Computed values

OH-terminated amorphous SiO₂ (4.1 OH nm⁻²), C atom (in C8H18MoN2; bonded to N and 3 C; C-N 1.44 Å, C-C 1.53 Å) of the adsorbed product of the step O-H* + O-Mo(NtBu)2(NMe2)* → (O)2Mo(NtBu)2* + HNMe2 (earlier: Mo(NtBu)2(NMe2)2 binds at O-H and loses NMe2 as HNMe2), θ = 0.69 nm⁻²; r²SCAN ΔSCF on r²SCAN+rVV10 geometries (remark: not checked against measurements; one small patch, and a learned potential made the glass; the surface is metastable, as it has a lower form; the product may have lower forms); core-level C 1s binding-energy shift (relative to C bonded to N and 3 C in gaseous Mo(NtBu)2(NMe2)2) 0.73 eV; initial-state part of the C 1s shift (relative to C bonded to N and 3 C in gaseous Mo(NtBu)2(NMe2)2) 1.15 eV; final-state (screening) part of the C 1s shift (relative to C bonded to N and 3 C in gaseous Mo(NtBu)2(NMe2)2) -0.42 eV
gaseous Mo(C2H4)(CO)4, name: tetracarbonyl(ethylene)molybdenum; binary-encounter-Bethe (BEB) theory on Hartree-Fock orbitals with an ωB97M-V threshold (remark: not checked against measurements; Hartree-Fock's electronic state may differ from DFT's); ionization rate constant K_iz for Maxwellian electrons at T_e = 2 eV 9.1e-16 m³/s; ionization rate constant K_iz for Maxwellian electrons at T_e = 3 eV 5.3e-15 m³/s; ionization rate constant K_iz for Maxwellian electrons at T_e = 5 eV 2.8e-14 m³/s; ionization rate constant K_iz for Maxwellian electrons at T_e = 10 eV 1.3e-13 m³/s
elementary step *SiCl₃N(C(CH₃)(NCH(CH₃)₂))(CH(CH₃)₂) → *iPr-amd + *SiCl₃ on NiSi(111) (Ni/Si-terminated), iPr-amd: N,N'-diisopropylacetamidinate; r²SCAN+rVV10//rev-vdW-DF2 (remark: the same calculation in rev-vdW-DF2 missed its lab check; a lower, chelated state may have been missed; only an estimate, as no saddle converged); intrinsic activation energy of the surface step, from the adsorbed reactant 1.19 eV
bare Ru(0001), reaction C4H10O3P* + H2O → BuPO3H2 + OH* at a full inhibitor layer of butylphosphonic acid (bound by BuPO3H2 → PC4H10O3* + ½ H2; 5.7 per nm²), 1.57 nm² cell, gas at 10 Pa; transition-state theory on r²SCAN+rVV10 (remark: this method missed its lab check on layers' densities and losses; a higher saddle may lie on the way; a lower path may exist; other bonds change too); decadic logarithm of the reverse reaction rate constant, k in s⁻¹, at 250 °C 10.4
N vacancy near the interface of Si₃N₄ on polar Al₀.₂₅Ga₀.₇₅N surfaces, Si₃N₄/Al₀.₂₅Ga₀.₇₅N interface #2 (N-polar, (0001̄)), 2.3 Å on the amorphous Si₃N₄ side, bonded to 3 Si; TASK (remark: one site in one model; one charge is only metastable; the glass itself may hold the carrier; the defect moves or rebonds away from this site; not converged with the cell's size; the same calculation in HSE06 missed its lab check); (-1/-3) charge transition level above the VBM of Al₀.₂₅Ga₀.₇₅N 4.65 eV; (-2/-3) charge transition level above the VBM of Al₀.₂₅Ga₀.₇₅N 3.99 eV
(2×1)-reconstructed Si₀.₅Ge₀.₅(100) with each dimer atom capped by one H, SiHCl3 adsorbed, 1.22 nm² supercell, gas pressure 10 Pa; transition-state theory on ωB97M-V//r²SCAN+rVV10 (remark: not checked against measurements; one random arrangement of the alloy); common logarithm of the fraction of sites occupied by the intact molecule at equilibrium at 250 °C, disregarding reactions -8.8
Ge-doped tetragonal ZrO₂ (P42/nmc) with 6.25% of the cation sites substituted, film constrained in plane to the (001) net of the polar phase, biaxially strained by 0%, own lowest-energy orientation, alloy modeled by one Zr₃₀Ge₂O₆₄ SQS; HSE06 on r²SCAN+rVV10 geometries (remark: not checked against measurements); calculated E_g (counting any defect levels) 5.9 eV
hydroxylated m-HfO₂(1̄11) with terminal and bridging OH coverages of 2.3 and 2.3 nm⁻², Si atom (bonded to N and 3 C) of intact adsorbed trimethyl(pyrrolidino)silane, θ = 0.76 nm⁻²; r²SCAN+rVV10; internuclear distance of the silicon-nitrogen bond 1.83 Å; length of the shortest silicon–carbon bond 1.87 Å; maximum bond distance r_max(Si–C) 1.88 Å; height above the topmost non-hydrogen atom of the adsorbate-free surface 2.0 Å
amorphous Al₂O₃ surface with an OH density of 7.2 nm⁻², reaction O-H* + MoO2Cl2 → O-MoO2Cl* + HCl at a full inhibitor layer of acetic acid (bound by AcOH + OH* → C2H3O2* + H2O; 5.4 per nm²), less one molecule per cell,, 1.11 nm² supercell, gas pressure 10 Pa; transition-state theory on ωB97M-V//r²SCAN+rVV10 (remark: not checked against measurements; one patch of a glass that a learned potential made; the reference layer relaxed to a lower form; the slab has a lower form; with estimated vibrations); Arrhenius activation energy E_a with the adsorbed state as initial state, T = 400 °C 1.50 eV; base-10 logarithm of the unimolecular rate constant from the adsorbed state in s⁻¹ at 400 °C 2.0; decadic logarithm of the reverse reaction rate constant, k in s⁻¹, at 400 °C 8.4; activation energy from the local Arrhenius slope for gaseous product desorption at 400 °C 0.44 eV; base-10 logarithm of the product desorption rate constant in s⁻¹ at 400 °C 12.3; log10 of the reaction probability per surface collision at 400 °C -7.0
isolated neutral Ta–Os diatomic system, pair energy minus the sum of the isolated-atom energies, lowest state found; scalar-relativistic ωB97M-V (remark: not checked against measurements; lacks spin-orbit coupling, which matters here); pair interaction energy at an interatomic distance of 1.8 Å -1.809 eV; pair interaction energy at an interatomic distance of 2 Å -3.562 eV
Σ = 21 (541) symmetrical tilt boundary about [1̄11] in f.c.c. copper; RPBE (remark: the same calculation in r2SCAN missed its lab check); interfacial energy of the grain boundary 0.703 J m-2
bare Pt(111), full inhibitor layer of 3-hexyne (bound by hexyne → C6H9* + ½ H2), 1.67 nm² cell, 3.0 molecules per nm²; RPBE//r²SCAN+rVV10 (remark: r2SCAN+rVV10 missed its lab check on layers' densities and losses); mean ΔE_rxn per molecule 0.09 eV; ΔE for re-adding the most weakly bound molecule to the layer 1.51 eV
Os [P63/mmc], free-standing 0.41 nm thick (11-20) film, 3 atomic layers, 300 K, current along [0001]; RPBE on rescaled r²SCAN geometries (remark: not checked against measurements; functionals differ widely on its moments); Sharvin conductance per unit width 8.00 G₀/nm; G_ballistic/A 1.50 ×10¹⁵ S/m²; (G_bal/A)/(G_bal/A)_bulk 1.06; conductivity ratio σ/σ_bulk assuming equal, constant relaxation times 0.530
rutile SnO2 [P42/mnm], Sb on Sn's site, charge +1, no free-carrier scattering, 1e20 defects/cm³; r²SCAN + T-matrix and Boltzmann transport (remark: this method missed its lab check on dopants that give free carriers); average phonon-defect scattering rate at 1.5 THz due to the mass difference only 0.00058 ns⁻¹; average phonon-defect scattering rate at 2 THz due to the mass difference only 0.0022 ns⁻¹; average phonon-defect scattering rate at 3 THz due to the mass difference only 0.023 ns⁻¹; average phonon-defect scattering rate at 4 THz due to the mass difference only 0.095 ns⁻¹; average phonon-defect scattering rate at 6 THz due to the mass difference only 0.097 ns⁻¹; average phonon-defect scattering rate at 8 THz due to the mass difference only 0.059 ns⁻¹
gaseous LaH3, name: lanthanum trihydride; r²SCAN-D4//ωB97X-D3(BJ) (remark: not checked against measurements); IE_v 8.60 eV; IE_ad (rearranged cation structure) 6.47 eV; vertical electron affinity 0.85 eV; EA_ad 0.91 eV; vertical detachment energy (VDE) of the anion 0.99 eV
low-density a-InGaZnO₄ model with ρ = 5.53 g·cm⁻³, O atom (bonded to 2 Ga and 1 Zn; 3.81 Å from the defect) at an O vacancy (charge +2; the missing O was bonded to 1 Ga and 2 Zn; nearest metals Zn at 2.2 Å, Ga at 2.3 Å, Zn at 2.5 Å, Zn at 3.1 Å and Ga at 3.7 Å); r²SCAN (remark: such values missed their lab check; a learned potential made the glass); ¹⁷O C_Q 5.04 MHz; quadrupole asymmetry parameter η 0.48